MACE-MPA-0 (machine-learned potential) run on CaLa2SnN [P2/m], substitutional C on the N site, substituted fraction x = 1/6 finished: substitutional energy = 2.52 eV
MACE-MPA-0 (machine-learned potential) run on Cr4CoGaS8 [F-43m], substitutional Bi on the S site (next to 1 Co and 3 Cr), substituted fraction x = 1/32 finished: substitutional energy = 2.72 eV
GGA-PBEsol run on Zr2Ti3Ir [R-3m], substitutional Hf on the Ti site, substituted fraction x = 1/12 finished: substitutional energy = 0.31 eV
HSE run on Co5Al6 [C2/m], substitutional Sn on the Al site (12-fold site), substituted fraction x = 1/18 finished: substitutional energy = 1.23 eV
r²SCAN run on YInSe2 [R-3m], substitutional Ba on the Y site, substituted fraction x = 1/7 finished: substitutional energy = 1.20 eV
r²SCAN run on Fe4Al3Ge [P4/mmm], substitutional Zn on the Al site (site 2 of 2), substituted fraction x = 1/12 (remark: doubtful: the cells may be in different spin or electronic states, so their differences needn't come from the stated change) finished: substitutional energy = 0.43 eV
MACE-MPA-0 (machine-learned potential) run on Mn2Ni5Ge [Pbam], substitutional Co on the Ni site (site 3 of 3), substituted fraction x = 1/20 finished: substitutional energy = 0.29 eV
r²SCAN run on CaCo2Si2N [I4/mmm], substitutional P on the N site, substituted fraction x = 1/5 finished: substitutional energy = 2.49 eV
MACE-MPA-0 (machine-learned potential) run on MgCuSnS4 [Imma], Zn substituting for Mg, 1 in 4 finished: substitutional energy = 1.41 eV
HSE run on Ti2MnRh2CoAl2 [P-4m2], substitutional Fe on the Co site, substituted fraction x = 1/4 finished: substitutional energy = 1.03 eV
r²SCAN+SOC run on D019 MoIr3, substitutional Pt on the Ir site, substituted fraction x = 1/18 (remark: doubtful: it includes the strain energy of another functional's geometry) finished: substitutional energy = 0.39 eV
optB88-vdW run on SrCuSi3 [I4mm], As substituting for Si (5-fold site), 1 in 27 (remark: doubtful: it includes the strain energy of another functional's geometry) finished: substitutional energy = -0.08 eV